formula & case & theory & remark & initial state (IS) energy with the zero set at the noninteracting neutral dangling bond, gas-phase H2 and GaN valence-band-edge hole [eV] \\
\hline
an N dangling bond (backed by three Ga) near the interface of Al2SiO5 on GaN(0001) & 1.1 Å into the GaN from interface 2, the N face, (000-1), of GaN against Al2SiO5, total charge +1, reaction: among the atoms of N-H + H on an anion, a step that breaks N-H, Al-O, O-H, O-Al, Al-O and Al-O and forms N-H, Al-O, O-Al, Al-O, O-Al and O-H & r2SCAN & one path at one site in one model; an end point may not be fully relaxed; the path dips below its start; not checked against measurements & -2.68 \\